Calculated properties

DFT-PBEsol gives Y3As2PO12 [C222, no. 21] a volume of 22.0 Å^3/atom. DFT (LDA) predicts that P substituting for Se (next to 1 Sb and 2 Y) in K2YSbSe4 [P2/m] (1 in 16) (remark: doubtful: the cells may differ in a second way, such as a distortion that only some of them made, so their differences needn't come from the stated change) has a calculated largest Eg near the Fermi energy of 1.374 eV. hybrid DFT (HSE06) predicts that Mg2Cd2STe3(0 1 0) [Cm, no. 8] (11.1 Å thick layer) has an ionization potential (IP) of 6.11 eV. PBEsol+SOC gives BeOsSi (beryllium osmium silicide) [I4mm, no. 107] (remark: doubtful: it includes the strain energy of another functional's geometry) an enthalpy of formation of -0.52 eV/atom. r2SCAN+SOC predicts that Na5GaGe2 (sodium gallium germanide) [P21/m, no. 11] (remark: doubtful: it includes the strain energy of another functional's geometry) has an enthalpy of formation of -0.20 eV/atom. DFT-PBEsol predicts that neutral Vac_La in double perovskite La2NiPtO6 (40-site supercell, all Δμ = 0 relative to the elemental phases) has a formation energy E_f of 10.05 eV. DFT (LDA) predicts that Cd_Cu (site 2 of 3) in Ni4Cu3Al7 intermetallic [Amm2, no. 38] (with 16.7% cadmium) has an electronic DOS in a window of about ±0.4 eV centered on the Fermi energy of 0.284 states/eV per atom. hybrid DFT (HSE06) gives I_Se in SrGa2Se2Te2 [Cccm, no. 66] (1 out of 8) a calculated largest Eg near the Fermi energy of 1.637 eV and a calculated E_LUMO − E_HOMO of 0.000 eV.